Computed values

At the GGA-PBEsol level, TaN (P6₃mc) shows an electronic DOS in a window of about ±0.2 eV centered on the Fermi energy of 0.214 states/eV per atom.